crystal, space group, case, method, remark, result
Zn(C2H5)* + RhCl(CO)2* → Zn(C2H5)Cl* + Rh(CO)2* on Rh(111), -, -, r²SCAN+rVV10//rev-vdW-DF2, the same calculation in rev-vdW-DF2 missed its lab check; no saddle was found on the path; the slab's lower magnetic state isn't used; a reactant or product has no intact minimum, "top of the proposed energy profile, referenced to the individually adsorbed reactants 0.13 eV"
a-InGaZnO4 obtained at a quenching rate of 3 K ps⁻¹, -, "Ga atom (neighbours O at 1.80, 1.82, 1.84 and 1.93 Å; nearest metal In at 2.98 Å; 2.61 Å from the defect) at interstitial H (charge 0; as H on metal; nearest metals Zn at 1.8 Å, Ga at 2.1 Å, Ga at 2.4 Å, Ga at 2.6 Å and Ga at 3.3 Å)", LAK on r²SCAN geometries, a learned potential made the glass; the structure isn't a minimum in HSE06; the isotropic part lacks core polarization; this form is never the stable one in HSE06, "isotropic ⁶⁹Ga hyperfine interaction A_iso -24.4 MHz; principal hyperfine parameter Aii(⁶⁹Ga), smallest by absolute value -23.6 MHz; intermediate-magnitude principal value of the ⁶⁹Ga hyperfine tensor -24.3 MHz; ⁶⁹Ga HFC tensor principal value of greatest magnitude -25.3 MHz"
"amorphous SiO2 with 4.1 OH per nm², carrying the product of O-H* + RuCpEt(CO)2 → O-Ru(C5H5)(CO)2* + C2H6", -, "reaction Ru(C5H5)(CO)2* + H2 → RuH(C5H5)(CO)2* + H* (with that H on an atom that held the fragment, and then RuC7H6O2 leaves to the gas), in-plane cell area 1.45 nm², pressure of the gas 10 Pa", transition-state theory on optB88-vdW//r²SCAN+rVV10, not checked against measurements; one patch of a glass that a learned potential made; the precursor's own reaction is doubtful; the slab has a lower form, "Ea(from adsorbed state, 250 °C) in the Arrhenius rate law 1.13 eV; log10(k/s⁻¹) from the adsorbed state at 250 °C 1.1; log kb (base 10, backward reaction, s⁻¹) at 250 °C 0.7; activation energy from the local Arrhenius slope for gaseous product desorption at 250 °C 1.00 eV; log10 k in s⁻¹ for the product desorption step at 250 °C 8.9; decadic logarithm of the reaction probability per incident molecule at 250 °C -12.0"
amorphous HfO2 with 6.7 F/nm², -, "reaction Hf* + 4 F* + 2 H2(g) → Hf vacancy + HfH2F2(g) + 2 HF(g) at a top Hf atom (originally bonded to 5 F and 1 O), 1.19 nm² surface cell", r²SCAN+rVV10, "this method missed its lab check on which materials etch; one patch of a glass that a learned potential made; the surface is metastable, as it has a lower form", overall ΔE per removed atom 8.82 eV
α-Si3N4, -, "interstitial silver atom, chemical potentials referenced to the elemental phases", HSE06, a lower state may be missing; not checked against measurements, energy of defect formation with the Fermi level at the gap centre 2.64 eV; most stable charge state with the Fermi level at midgap 1 e; defect formation energy at the valence band maximum (q = +1) -0.43 eV; defect formation energy at the valence band maximum (q = 0) 4.46 eV; defect formation energy at the valence band maximum (q = -1) 9.40 eV
Cu(acac) adsorbed on Al-terminated θ-CuAl2(001), -, acac: acetylacetonate, rev-vdW-DF2, the surface itself rearranges, "d(Cu_ads–Al_surf), shortest 2.39 Å; d(O_ads–Al_surf), shortest 1.84 Å; d(C_ads–Al_surf), shortest 2.08 Å; longest C–C bond in the adsorbed species 1.52 Å; d(Cu–O) in the adsorbate 2.06 Å; d_max(C-O) within the adsorbate 1.52 Å"
the gas-phase dissociative electron attachment e⁻ + Sn(NH2) → Sn + NH2⁻, -, -, PBE0-D3(BJ)//ωB97X-D3(BJ), not checked against measurements; an atom's spin-orbit lowering may be too small, thermochemical onset at 0 K 2.43 eV
Si-terminated MoSi2(10-11) slab (hexagonal bulk structure) with C2H2 adsorbed, -, -, detailed balance with unit sticking on RPBE//rev-vdW-DF2, the same calculation in rev-vdW-DF2 missed its lab check on binding energies, log10 of the rate constant for desorption in s⁻¹ at 200 °C -3.8; log10 of the rate constant for desorption in s⁻¹ at 300 °C -0.1; log10 of the rate constant for desorption in s⁻¹ at 400 °C 2.5
Co1 Si2, Fm-3m, "freestanding 0.82-nm-thick (111)-oriented thin film, 8-layer slab, Si-terminated on both sides, outermost Si–Si interlayer spacing 1.53 Å before relaxation, transport along [1-21] at 300 K", r²SCAN, not checked against measurements, ballistic conductance per unit width at E − EF = -0.2 eV 8.08 G₀/nm; ballistic conductance per unit width at E − EF = -0.1 eV 7.31 G₀/nm; ballistic conductance per unit width at E − EF = +0.1 eV 6.66 G₀/nm; ballistic conductance per unit width at E − EF = +0.2 eV 7.16 G₀/nm
bare (110) face of molybdenum, -, "reaction HfCl4 → HfCl3* + Cl* at a full inhibitor layer of acetic acid (bound by AcOH → C2H3O* + O* + ½ H2; 3.9 per nm²), less one molecule per cell,, 1.54 nm² supercell", rev-vdW-DF2//r²SCAN+rVV10, not checked against measurements, "reaction energy before product desorption, relative to the separated reactants -2.42 eV"
diamond (C), -, "interstitial hydrogen atom, charge -1, D3d symmetry, local vibrational mode: the 2nd highest of 2, a bend or wag of H across its bonds to C and C, 2-fold degenerate", HSE06 at r²SCAN's lattice, -, harmonic vibrational wavenumber 1511 1/cm
Si-N bond scission by aqueous H3PO4 in Si(NHSiH3)2F-NHSiH3 (a model cluster for Si3N4), -, "3 extra explicit H2O, [etchant] = 1 M, associative pathway", ωB97M-V/SMD//B3LYP-D4, this method missed its lab check; ωB97M-V's Si-N barriers are far below those from measured etch rates, largest free energy barrier at 25 °C measured from the reactants or any preceding minimum 41.8 kJ mol⁻¹; log10(k_Eyring/s⁻¹) per bond at 25 °C with 1 mol/L etchant 5.5; log_10 of the per-bond second-order Eyring rate constant (M⁻¹ s⁻¹) at 25 °C in the dilute limit 5.5